At the r2SCAN on r2SCAN+rVV10 geometries level, a surface Si atom (bonded to 3 N, and to O of the adsorbate; 0.1 Å below the adsorbate-free surface's top heavy atom) beside reacted atomic O (turned into OH (with H from the slab, on Si)) on β-Si3N4(0001) with 6.0 Si-H and 6.0 NH per nm² (coverage 0.67 per nm²) (remark: other products may be lower) shows a ground-state QTAIM charge of Si of 3.12 e and a final-state Bader charge of Si, including the core-hole charge of 3.17 e.
According to r2SCAN on r2SCAN+rVV10 geometries, a surface Si atom (bonded to 3 O, and to C of the adsorbate; 1.2 Å below the adsorbate-free surface's top heavy atom) beside reacted C2H4 (inserted into a surface Si-O bond) on amorphous SiO₂ after drying, with 1.4 free OH/nm² and exposed, strained Si centers (0.69 nm⁻² coverage) (remark: one small patch, and a learned potential made the glass; the surface is metastable, as it has a lower form; other products may be lower) has a ground-state QTAIM charge of Si of 3.10 e and a final-state Bader charge of Si, including the core-hole charge of 2.92 e.
At the r2SCAN on r2SCAN+rVV10 geometries level, a surface Si atom (bonded to 3 Si, and to Si of the adsorbate; 0.1 Å above the adsorbate-free surface's top heavy atom) beside the adsorbed product of the step Si-H* + SiMe3(NMe2) → Si-SiMe3* + HNMe2 on hydrogen-passivated Si(111) surface with one H per outermost Si atom (0.87 nm⁻² coverage) (remark: the product may have lower forms) shows a ground-state QTAIM charge of Si of 0.00 e and a final-state Bader charge of Si, including the core-hole charge of -1.53 e.
According to r²SCAN, a carbon divacancy (Vac_C–Vac_C) in 4H-SiC (P6₃mc) (4H polytype, charge 0, on the C site with 4 Si at 1.89 Å, atom: Si with 3 C at 1.85 to 1.87 Å, 2.0 Å from the defect) (remark: the vacancy's electrons may be shared out unevenly) has a Si Bader charge q (ground state) of 2.21 e and a Bader charge difference Δq of Si (defective minus pristine crystal) of -0.53 e.